Q: What does r2SCAN+U give for MnCr$_3$V$_4$O$_{16}$ (space group P2/m)?
A: The frequency of the strongest infrared line is 637 cm⁻¹, the strength of the strongest infrared line is 5892 km/mol per formula unit, the strength per volume of all the infrared lines is 86.11 km/mol per Å³, the share of the strongest infrared line in the strength of all is 25 % and the highest vibration at Γ, without the longitudinal shift is 997 cm⁻¹.

Task: estimate the r2SCAN+U result for Cu2VO3(AsO4) (space group Cm) (remark: with a line 92% as strong at 908 cm⁻¹).
Answer: frequency of the strongest infrared line 771 cm⁻¹

Q: What does r2SCAN give for CaLaMnNbO$_6$ (space group Pc) (remark: with a line 88% as strong at 319 cm⁻¹)?
A: The frequency of the strongest infrared line is 330 cm⁻¹.

Task: estimate the r2SCAN+U+rVV10 result for FeBrCl2 (space group C2/c) (remark: with a line 91% as strong at 308 cm⁻¹).
Answer: frequency of the strongest infrared line 197 cm⁻¹

Task: estimate the r2SCAN result for Sr2Ru3O8 (space group C2/m) (remark: with a line 88% as strong at 500 cm⁻¹).
Answer: frequency of the strongest infrared line 470 cm⁻¹

Task: estimate the r2SCAN+U result for Li4Ni3Ti5O16 (space group Cm) (remark: with a line 100% as strong at 308 cm⁻¹).
Answer: frequency of the strongest infrared line 286 cm⁻¹